Calculations on a cubic SnTe(110)/tetragonal Pr2O2Te(103) stack with r²SCAN+rVV10 yield an interfacial work of separation of 0.626 J/m², a d_min (film–substrate) of 2.17 Å and an interface dipole potential of 0.776 eV.

With r²SCAN+rVV10, we obtain for a cubic TaN(100)/tetragonal Co2B(110) stack an interfacial work of separation of 3.28 J/m², a d_min (film–substrate) of 2.32 Å and a work function difference (TaN minus Co2B) of -0.873 eV.

Calculations on an orthorhombic Ag2O3(010)/rhombohedral CdCN2(01-12) stack with r²SCAN+rVV10 yield an interfacial work of separation of 1.68 J/m², a d_min (film–substrate) of 2.13 Å and an interface dipole potential of 0.790 eV.

Calculations on P63/mmc NbSe2(0001) on P63/mmc MoTe2(0001) with r²SCAN+rVV10 (remark: this method failed a lab check: work of separation) yield an interfacial work of separation of 0.403 J/m².

With r²SCAN+rVV10, we obtain for a cubic TaN(100)/tetragonal Ta4N5(001) stack an interfacial work of separation of 3.53 J/m², a d_min (film–substrate) of 2.12 Å and a work function difference (TaN minus Ta4N5) of 0.364 eV.

Calculations on a hexagonal Hf3Al3C5(0001)/tetragonal NbPd3(001) stack with r²SCAN+rVV10 yield an interfacial work of separation of 3.93 J/m², a d_min (film–substrate) of 2.41 Å and a work function difference (Hf3Al3C5 minus NbPd3) of -1.11 eV.

With r²SCAN+rVV10, we obtain for Pnna SnWO4(010) on Pca21 HfO2(210) an interfacial work of separation of 0.769 J/m², a d_min (film–substrate) of 2.01 Å and an interface dipole potential of 0.0541 eV.

Calculations on Fd-3m La2Zr2O7(110) on I4/mmm CsAuCl3(112) with r²SCAN+rVV10 yield an interfacial work of separation of 0.247 J/m², a d_min (film–substrate) of 2.77 Å and an interface dipole potential of -0.259 eV.

Calculations on a rhombohedral MoS2(0001)/orthorhombic CdP2(100) stack with r²SCAN+rVV10 yield an interfacial work of separation of 0.375 J/m², a d_min (film–substrate) of 2.88 Å and an interface dipole potential of 0.0747 eV.

Calculations on a cubic NbIr3(111)/hexagonal TiB2(0001) stack with r²SCAN+rVV10 yield an interfacial work of separation of 6.01 J/m², a d_min (film–substrate) of 2.28 Å and a work function difference (NbIr3 minus TiB2) of -0.785 eV.

With r²SCAN+rVV10, we obtain for a SnSe(100) (Pnma)/orthorhombic Cs2P3(111) stack, lattice match 2 an interfacial work of separation of 0.371 J/m², a d_min (film–substrate) of 2.99 Å and an interface dipole potential of 1.15 eV.

Calculations on P63mc AlN(11-20) on Pna21 MgGeN2(010) with r²SCAN+rVV10 yield an interfacial work of separation of 4.42 J/m², a d_min (film–substrate) of 1.86 Å and an interface dipole potential of 0.322 eV.

With r²SCAN+rVV10, we obtain for a trigonal BaMg2P2(10-11)/rhombohedral Ag3AsSe3(11-20) stack, lattice match 2 an interfacial work of separation of 0.842 J/m², a d_min (film–substrate) of 2.41 Å and an interface dipole potential of -1.39 eV.

With r²SCAN+rVV10, we obtain for P4/nmm PaAs2(001) on Fm-3m PaAs(100), fit 2 an interfacial work of separation of 1.31 J/m², a d_min (film–substrate) of 2.83 Å and a work function difference (PaAs2 minus PaAs) of 1.38 eV.

With r²SCAN+rVV10, we obtain for a hexagonal Nb5N6(0001)/orthorhombic TiGe2(010) stack an interfacial work of separation of 2.24 J/m², a d_min (film–substrate) of 2.74 Å and a work function difference (Nb5N6 minus TiGe2) of -1.09 eV.

Calculations on a HfO2(100) (Pca21)/cubic SrO(100) stack with r²SCAN+rVV10 yield an interfacial work of separation of 1.53 J/m², a d_min (film–substrate) of 2.13 Å and an interface dipole potential of 2.96 eV.

With r²SCAN+rVV10, we obtain for a cubic Ge(100)/orthorhombic BaTiO3(100) stack an interfacial work of separation of 1.58 J/m², a d_min (film–substrate) of 1.97 Å and an interface dipole potential of 0.371 eV.

With r²SCAN+rVV10, we obtain for Fd-3m HfW2(100) on F-43m BN(110) (remark: this method failed a lab check: work of separation) an interfacial work of separation of 2.64 J/m².

Calculations on a cubic HoAs(100)/tetragonal AlInP2(001) [zincblende (100)] stack with r²SCAN+rVV10 (remark: this method failed a lab check: work of separation) yield an interfacial work of separation of 1.29 J/m².

With r²SCAN+rVV10, we obtain for a tetragonal Ga2Te5(100)/tetragonal CuInSe2(101) stack an interfacial work of separation of 0.341 J/m², a d_min (film–substrate) of 2.91 Å and an interface dipole potential of -0.542 eV.

Calculations on a cubic Ir(111)/rhombohedral Ca2PI(0001) stack, lattice match 2 with r²SCAN+rVV10 (remark: this method failed a lab check: work of separation) yield an interfacial work of separation of 0.611 J/m².

Calculations on a tetragonal CoPt(001)/cubic ScPd3(100) stack with r²SCAN+rVV10 yield an interfacial work of separation of 4.59 J/m², a d_min (film–substrate) of 2.81 Å and a work function difference (CoPt minus ScPd3) of 1.11 eV.

With r²SCAN+rVV10, we obtain for a cubic Pd(100)/trigonal Ba3MgNb2O9(01-11) stack (remark: this method failed a lab check: work of separation) an interfacial work of separation of 1.83 J/m².

With r²SCAN+rVV10, we obtain for a rhombohedral Ni3S2(01-12)/cubic LaPb3(110) stack an interfacial work of separation of 1.70 J/m², a d_min (film–substrate) of 2.51 Å and a work function difference (Ni3S2 minus LaPb3) of 1.75 eV.